DFT results

ScSb₃Te₆, two-dimensional crystal by WC (remark: doubtful: it includes the strain energy of another functional's geometry) -> mixing enthalpy ΔH_mix with respect to Sc₂Te₃ and Sb₂Te₃ in the same 2D structure -2.288 meV/atom